Simulation summary

formula, space group, system, method, remark, result
single Hf_Si defect 4.5 Å beneath the Si-terminated IrSi(011) surface, -, unit cell with b < a < c, RPBE on rescaled rev-vdW-DF2 geometries, "the same calculation in rev-vdW-DF2 missed its lab check on pure metals; a whole plane shifted sideways, so it may depend on the slab's size", "substitution energy E_sub (Hf on the Si site, elemental solid reference states) 0.33 eV"
clean (100)-oriented tungsten surface, -, "one impact of a neutral 15 eV He atom, incident along the normal, on a line that passes 0.35 Å from W 1.5 Å below the top and 1.87 Å from W 3.1 Å below the top, slab at 0 K, depths below the host's highest atom, negative above it", r²SCAN molecular dynamics, "one trajectory, not a mean", potential energy gain after 17.8 fs 5.27 eV; potential energy gain after 24.7 fs 1.52 eV; potential energy gain after 27.4 fs 0.77 eV; potential energy gain after 30 fs 0.48 eV; potential energy gain after 35.1 fs 0.40 eV; potential energy gain after 75.3 fs 1.13 eV
hexagonal YNi₂Al₃, "P6/mmm, #191", geometry optimized at the r²SCAN level, LAK + Boltzmann transport with a constant relaxation time, the same calculation in r2SCAN missed its lab check on Hall coefficients for a constant mean free path; the mean Hall coefficient's sign depends on the scattering that is assumed, "low-field Hall coefficient R0 for H ∥ a at T = 295 K 3.34 ×10⁻¹⁰ m³/C; low-field ordinary Hall coeff. (295 K, B ∥ c, n-type negative) -2.49 ×10⁻¹⁰ m³/C; direction-averaged initial slope dρ_H/dB of the ordinary Hall resistivity at 295 K (negative if electron-like) 1.39 ×10⁻¹⁰ m³/C"
H_i in a-InGaZnO₄, -, "two H–In bonds (1.80 Å, 2.16 Å), first O neighbour of H at 2.48 Å, defect in the -1 charge state", r2SCAN, a learned potential made the glass; this method's wavenumbers just missed their lab check, highest harmonic vibrational frequency of H 1584 cm-1; net charge on H by Bader partitioning -0.44 e
orthorhombic NiSi, "Pnma, #62", "randomly distributed Pt_Ni substitutional defects, 3.1 defects per 100 lattice sites, i.e. 6% of the Ni sublattice", r²SCAN on PBEsol geometries, -, approximate Ni share of the projected DOS at the Fermi level 78 %; approximate Si share of the projected DOS at the Fermi level 19 %; approximate Pt share of the projected DOS at the Fermi level 3 %
Ga₂O₃ in the amorphous state, -, "O atom (bonded to 3 Ga; 3.87 Å from the defect) at an O vacancy holding one H (charge -1; as H on metal; the missing O was bonded to 3 Ga; nearest metals Ga at 1.5 Å, Ga at 1.7 Å, Ga at 2.2 Å, Ga at 2.9 Å and Ga at 3.4 Å)", r2SCAN, "such values missed their lab check; a learned potential made the glass; metals trap two of the electrons, and in HSE06 such forms are almost never as stable as charge +1; includes a lasting rearrangement of the glass", ¹⁷O NMR quadrupolar coupling parameter C_Q 5.16 MHz; electric field gradient asymmetry parameter 0.60
"tetragonal (P42/nmc) HfO2 with Gd on 12.5% of the cation sites, Ti on 6.25% of the cation sites and compensating vacancies on 3.12% of the O sites", -, "stress-free, one quasi-random Hf26Gd4Ti2O62 cell", r²SCAN+rVV10, "the tetragonal cell is distorted, and is tetragonal only on average; nearer to cubic than to tetragonal", average AIM (Bader) charge of Gd 2.22 e; average AIM (Bader) charge of Hf 2.73 e; average AIM (Bader) charge of Ti 2.33 e; average AIM (Bader) charge of O -1.36 e
pair of neutral As and Pd atoms in vacuum, -, "lowest state found, referenced to the free atoms", scalar-relativistic LDA, not checked against measurements, pair potential V(r) at r = 0.7 Å 699.9 eV; pair potential V(r) at r = 0.8 Å 429.7 eV; pair potential V(r) at r = 0.9 Å 268.7 eV; pair potential V(r) at r = 1 Å 166.5 eV; pair potential V(r) at r = 1.1 Å 101.3 eV; pair potential V(r) at r = 1.2 Å 61.24 eV